Within r2SCAN+rVV10 on rescaled PBEsol geometries, atomic C_ads on the (111) face of Al (space group Fm-3m) ((332) vicinal, no reconstruction, B step close-packed with triangular microfacet, terrace 13.1 Å, θ = 1 C per 8.5 Å of step, step-bound C, Al coordination 1 (terrace), 1 (step edge), 2 (step foot)) (remark: not checked against measurements; sensitive to the k-mesh) is found to have a relative energy ΔE with respect to the most favorable terrace site of -0.30 eV.
Within r2SCAN+rVV10, the band of the bend of OH bonded to Si (mixed with the Si-O stretch of OH bonded to Si; 2 modes per cell) at the reacting site before the step O-SiMe3* + InMe3 → O-InMe2* + SiMe4 (earlier: SiMe3(NMe2) binds at O-H and loses NMe2 as HNMe2) on hydroxylated (101) face of α-cristobalite SiO2 with 4.9 OH nm⁻² present as single silanols (A_cell = 1.6 nm²) (remark: such values missed their lab check in r2SCAN+rVV10) is found to have an intensity-weighted mean harmonic frequency of 900 1/cm.
Zr on Hf's site next to interstitial Cu in monoclinic HfO2 (space group P21/c) (in its lowest form at each charge) was studied in hybrid DFT (HSE06) (remark: the supercell may bias an open shell's anisotropy; not checked against measurements), where its strain derivative of the defect formation energy, dE_f/dε, for biaxial tension in the (001) plane, q = +2, EF at the VBM equals -118 meV/% and its slope of defect formation energy vs. tensile strain, uniaxial stress along [100], charge +2, Fermi level at the valence band edge equals -33 meV/%.
Within DD-PBE0 on HSE06 geometries, Au replacing Si in 3C-SiC (3C structure, spin-1/2 center with net charge -2 and roughly Cs symmetry) is found to have a total spin-up minus spin-down population of the Au atoms of 0.23 electrons, a total spin-up minus spin-down population of the C atoms of 0.67 electrons and a total spin-up minus spin-down population of the Si atoms of 0.10 electrons.
the Al(C2H5)2Cl···Si(CH2CH3)(CH3)3 product complex formed by gas-phase ligand exchange between Al(C2H5)3 and SiCl(CH3)3 (in the singlet electronic state) was studied in PW6B95-D3(BJ)//ωB97X-D3(BJ) (remark: not checked against measurements), where its enthalpy minus the summed enthalpies of the isolated reactants, all at 298 K equals -98.2 kJ/mol.
gaseous SbO2(OH) (name: hydroxodioxoantimony) was studied in binary-encounter-Bethe (BEB) theory on G0W0 levels//ωB97X-D3(BJ) (remark: not checked against measurements), where its 100 eV total electron ionisation (EI) cross-section equals 8.85 Å², its 200 eV total electron ionisation (EI) cross-section equals 7.41 Å², its 500 eV total electron ionisation (EI) cross-section equals 4.54 Å² and its 1000 eV total electron ionisation (EI) cross-section equals 2.80 Å².
lone W atom on a free-standing 1H-MoS2 sheet, one layer thick, with Nb substituting for one Mo was studied in HSE06+rVV10 on r2SCAN+rVV10 geometries (remark: the same calculation in r2SCAN+rVV10 missed its lab check; the path crosses beside the opening), where its energy of the transition state for crossing the sheet, with the free atom as zero equals -2.00 eV and its transition-state energy of through-layer migration, adatom on the pristine layer as reference equals -0.16 eV.
Within PBEsol on r2SCAN geometries, vanadium diffusing by the vacancy mechanism in NiAl (space group Pm-3m) (substitutional on the Al site, paired with V_Al) (remark: not checked against measurements; in the lowest pair an atom of Ni has filled the Al vacancy and left its own site empty) is found to have an impurity–vacancy binding energy (positive if attractive) of 0.14 eV.
Sr replacing Al in ordered In0.125Al0.875N (space group Cm) (chemically ordered alloy, 2a site, 4 N neighbors, mean bond length 1.91 Å) was studied in r2SCAN with HSE06 band edges + a polaron self-interaction correction (remark: this method missed its lab check on levels), where its zero-phonon energy for electron capture at a centre of charge 0 equals 3.12 eV, its reorganization energy for electron capture by the q = 0 defect equals 0.64 eV, its ⟨ħω⟩ (e⁻ capture, initial q = 0) equals 67 meV, its lower limit of the Huang-Rhys parameter for electron capture at q = 0 equals 9.5, its classical barrier height Eb for radiationless electron capture at defect charge 0 equals 2.42 eV and its free-to-bound emission linewidth at 300 K (electron capture in charge state 0) equals 0.52 eV.
A Cl atom (bonded to Mo, and to Rh of the surface; one of 2 alike) of intact adsorbed MoCl5 on adsorbate-free Rh (111) facet (surface concentration Γ = 1.01 nm⁻²) was studied in r2SCAN ΔSCF on r2SCAN+rVV10 geometries (remark: not checked against measurements; includes a rearrangement of the slab), where its Cl 2p3/2 binding energy shift relative to Cl bonded to H in gas-phase HCl (work function of the adsorbate-free surface added) equals -3.86 eV, its Cl 2p3/2 BE shift, initial-state part (adsorbate-free surface WF added, reference: Cl bonded to H in gas-phase HCl) equals 0.57 eV and its electronic relaxation part of the work-function-corrected chlorine 2p3/2 XPS shift vs. Cl attached to H in HCl vapour (Φ of the adsorbate-free surface added) equals -4.43 eV.
N2H4(a) → NH2NH(a) + H(a) on Ru(10-15) precovered with 1.2 2,3-dimethylbutadiene/nm² (1.69 nm² cell, dmbd: 2,3-dimethylbutadiene) was studied in rev-vdW-DF2, where its N-H bond length in the transition state (breaking bond) equals 1.52 Å, its magnitude of the imaginary frequency at the transition state in the rigid-slab approximation equals 1221 1/cm, its net adsorbate charge at the transition state from Bader analysis equals -0.21 e and its zero-point energy contribution to the forward activation barrier equals -0.24 eV.
Within RPBE, an individual Rh atom on the (100) surface of Ni is found to have an adatom–Ni bond length (shortest) at the most stable site of 2.42 Å, a vertical distance above the outermost atom of the clean surface, at the minimum-energy site of 1.65 Å, a net atomic charge from Bader analysis at the most stable site of -0.19 e and an unsigned Hirshfeld spin moment of the adatom in its ground-state adsorption site of 1.15 Bohr magnetons.
Within DFT (r2SCAN), cubic BN (F-43m) with a 6.25% S fraction on the N sublattice (5.3×10²¹ cm⁻³) (periodically doped with neutral impurities, r2SCAN cell parameters from before doping) (remark: the same calculation in HSE06 missed its lab check) is found to have a Δm*_opt/m*_opt due to SOC (rigid-band undoped host, same electron count) of 0.0 %.
Within r2SCAN+rVV10, the reaction AlCl3(g) → AlCl2* + Cl* (dissociative adsorption; AlCl2 goes to the N rest atom and Cl to the Al adatom) at an adatom and the nearest rest atom (bare Al and bare N) on clean Al-adatom-reconstructed AlN(000-1)-2×2 (lateral cell size 1.00 nm²) (remark: its k-points omit Γ, so the gap may be too wide) is found to have an energy of the slab's highest occupied state with respect to vacuum prior to reaction of -4.38 eV and a vacuum-referenced LUMO level of the slab prior to the reaction of -2.69 eV.
Within RPBE//rev-vdW-DF2, the reaction SiH2Cl2* → SiH2Cl* + Cl* on Si-terminated PtSi(011) (axes b < a < c) precovered with 6.3 Cl per nm² (1.58 nm² cell) (remark: the surface itself rearranges; the barrier may be too high, as the path starts above the reactants' lowest state; the layer rearranges into a higher form than its reference, and a lower one may exist; the reactant is unbound in this method, so this means little) is found to have an activation energy from the adsorbed reactant of 3.28 eV.
the decomposition of surface-bound HCOOH to surface-bound COOH and H on Ir(111) with 7.8 coadsorbed Cl atoms per nm² (lateral cell area: 1.03 nm²) was studied in RPBE//rev-vdW-DF2 (remark: not checked against measurements; the layer rearranges into a higher form than its reference, and a lower one may exist; the search may have missed a lower arrangement of the layer), where its ΔE_rxn (species adsorbed separately) equals 0.58 eV.
Within rev-vdW-DF2, SiH3SiH2SiH2 on the Si-terminated (110) surface of Mo3Si precovered with 5.9 I/nm² (lateral cell area: 1.35 nm²) is found to have a nearest-neighbor distance from adsorbate Si to surface Si of 2.35 Å, a shortest Si–Mo bond length between adsorbate and surface of 2.81 Å, a shortest H–Mo bond length between adsorbate and surface of 1.90 Å, a r_max(Si–H), adsorbate-internal bonds of 1.61 Å and a maximum Si-Si bond length within the adsorbate of 2.36 Å.
An O atom (bonded to 3 In and 1 Zn; 3.29 Å from the defect) at interstitial H (charge +1; as a hydroxyl; nearest metals Zn at 2.5 Å, Zn at 2.5 Å, In at 2.6 Å, Zn at 2.9 Å and Zn at 2.9 Å) in amorphous indium zinc oxide with an atomic In:Zn ratio of 1:1 was studied in DFT (r2SCAN) (remark: not checked against measurements; a learned potential made the glass; without the cell's charged background, about 0.2 eV higher per unit of positive charge; with the core hole its sign may differ), where its ΔEB(O 1s, initial state) with respect to the pristine-film O average equals -0.04 eV and its initial-state O 1s core-level binding energy shift relative to the same atom in the defect-free structure equals 0.32 eV.
The ligand transfer F* + TiCl4 → Cl* + TiFCl3, which hands Cl to a top Ga atom (originally bonded to 3 F and 2 O; already with 2 Cl in place of as many F) on F-terminated β-Ga2O3(010) (11.6 F/nm²) (A = 1.37 nm² per surface cell) was studied in RPBE//r2SCAN+rVV10 (remark: r2SCAN+rVV10 missed its lab check on barriers; no saddle was found; the ligand ends on another atom; the surface is metastable, as it has a lower form), where its forward activation barrier starting from the adsorbed reactant equals -0.60 eV.
Pb replacing Mg in ordered Mg0.75Cd0.25Te (space group P-43m) (alloy with an ordered atomic arrangement) was studied in hybrid DFT (HSE06), where its free-to-bound emission linewidth at 300 K (electron capture in charge state +1) equals 0.28 eV.
Within DFT (r2SCAN), an In atom (bonded to 6 O; 3.80 Å from the defect) at an O vacancy holding one H (charge +1; as H on metal; the missing O was bonded to 2 In and 2 Ga; nearest metals In at 1.9 Å, Ga at 2.0 Å, In at 2.1 Å, Ga at 2.9 Å and Ga at 3.6 Å) in amorphous indium gallium oxide with an atomic In:Ga ratio of 2:1 (remark: not checked against measurements; a learned potential made the glass; includes a lasting rearrangement of the glass; without the cell's charged background, about 0.2 eV higher per unit of positive charge; with the core hole its sign may differ) is found to have a ΔEB(In 1s, initial state) with respect to the pristine-film In average of 0.10 eV and an initial-state In 1s core-level binding energy shift relative to the same atom in the defect-free structure of -0.15 eV.
Within PBEsol ΔSCF on r2SCAN+rVV10 geometries, an F atom (in FN; bonded to N) of reacted NF3 (split into FN (on As and Ga) and 2 × F (on Ga)) on GaAs(110) (clean surface) (surface concentration Γ = 0.74 nm⁻²) (remark: not checked against measurements; other products may be lower; less sure, as electrons probably drifted into a level that the hole pulls down) is found to have a chemical shift ΔEb of the fluorine 1s binding energy relative to fluorine bonded to nitrogen in NF3 vapour of -4.76 eV.
Pt on Si's site next to interstitial Li in diamond cubic Si (space group Fd-3m) (charge -1, spin 1, about Cs symmetry, nucleus: Si with 1 Pt at 2.33 Å, 3 Si at 2.34 to 2.35 Å and 1 Li at 2.63 Å, 2.33 Å from the atom with the most spin) was studied in PBEsol on HSE06 geometries (remark: the ground state is unsure; sensitive to the k-mesh), where its Voronoi spin population of the atom equals 0.089 electrons.
Within RPBE//r2SCAN+rVV10, the reaction HBr(g) → HBr(surface, split or whole) on initially clean bixbyite Y2O3(111) after adsorption of 0.5 HBr/nm² (A = 1.94 nm² per surface cell) (remark: not checked against measurements) is found to have a mean energy of reaction for building up this coverage from zero of -2.78 eV.
Within r2SCAN+rVV10//rev-vdW-DF2, the reaction Ni(iPr-amd)* + H* → Ni* + HiPr-amd* on Al-terminated Ni2Al3(10-11) (HiPr-amd: N,N'-diisopropylacetamidine, iPr-amd: N,N'-diisopropylacetamidinate) (remark: this method puts whole depositions too far uphill) is found to have a ΔE_rxn (species adsorbed separately) of 0.59 eV.
Within rev-vdW-DF2, the band of the C-H stretch of CH2 bonded to C and N (mixed with the symmetric C-H stretch of CH3 bonded to N; antisymmetric C-H stretch of CH2 bonded to C and N; the lower in wavenumber of 2 such; one mode per cell) at the reacting site after the step Ge-H* + Hf(NEtMe)4 → Ge-Hf(NEtMe)3* + HNEtMe on Ge(100)-(2×1)-H phase with all dimers doubly occupied as H–Ge–Ge–H (A_cell = 1.3 nm²) (remark: not checked against measurements; the product may have lower forms) is found to have an infrared intensity per cell for polarization perpendicular to the surface of 1.4 km/mol.
polar Pca2₁ HfO2 with cation-site Al and anion-site H fractions of 3.12% and 1.56% respectively (zero stress, single Hf31AlO63H SQS, single domain, axis 1 ∥ long axis, axis 3 ∥ P (fluorite reference)) was studied in DFT (r2SCAN) (remark: not checked against measurements), where its elastic stiffness constant C44 equals 96 GPa, its elastic stiffness constant C55 equals 86 GPa and its elastic stiffness constant C66 equals 131 GPa.
Within rev-vdW-DF2, the band of the bend of OH bonded to two Zr (the 3rd highest in wavenumber of 4 such; one mode per cell) at the reacting site after the step O-H* + HfCl4 → O-HfCl3* + HCl on hydroxyl-covered monoclinic ZrO2(001) with 7.5 bridged OH groups per nm² (A_cell = 1.1 nm²) (remark: not checked against measurements; the product may have lower forms) is found to have an infrared intensity per cell for polarization perpendicular to the surface of 24 km/mol.
Within hybrid DFT (HSE06), interstitial H near the interface of HfO2 on Ge(001) (2.3 Å into the Ge from interface 2, the lower (001) face of Ge against HfO2, bonded to 2 Ge at charge +1, bonded to 1 Ge at charge -1) (remark: one site in one model; one charge is only metastable; its depth differs with its charge; this method missed its lab check; includes rebonding) is found to have a total mass-weighted displacement, +1/-1 of 20.7 amu^½ Å.
Within DFT (r2SCAN), an O atom (bonded to 2 In and 2 Ga; 2.79 Å from the defect) at an O vacancy with one H 3.6 Å away (charge -1; as H on metal; the missing O was bonded to 3 In and 1 Ga; the metals nearest to the vacant site are Ga at 1.3 Å, In at 1.7 Å, In at 2.6 Å, In at 2.6 Å and In at 3.7 Å) in amorphous indium gallium oxide with an atomic In:Ga ratio of 3:1 (remark: such values missed their lab check; a learned potential made the glass; metals trap two of the electrons, and in HSE06 such forms are almost never as stable as charge +1) is found to have a ¹⁷O quadrupole coupling C_Q (eQV_zz/h) of -2.18 MHz and an electric-field-gradient (EFG) asymmetry η of 0.65.
Within PBEsol ΔSCF on r2SCAN+rVV10 geometries, a Pt atom (bonded to 8 C) of intact adsorbed Pt(MeCp)Me3 on amorphous Al2O3 with 7.2 F per nm² (coverage 0.90 per nm²) (remark: not checked against measurements; one small patch, and a learned potential made the glass; the surface is metastable, as it has a lower form; less sure for a transition metal in a compound) is found to have a core-level Pt 4f7/2 binding-energy shift (relative to Pt bonded to 8 C in gaseous Pt(MeCp)Me3) of 0.76 eV.
A neutral Sb atom on N's site in clean AlN(11-20) surface (lateral cell size 1.07 nm²) was studied in r2SCAN+rVV10 (remark: this method missed its lab check; includes a rearrangement of the surface), where its energy change on moving the atom from the fifth atomic layer to the outermost layer, negative if favourable equals -7.61 eV, its segregation energy from the fifth atomic layer to the second atomic layer (negative if favourable) equals -1.72 eV, its E(layer 3) − E(layer 5), negative if segregation is favourable equals -0.68 eV and its segregation energy from the fifth atomic layer to the fourth atomic layer (negative if favourable) equals -0.12 eV.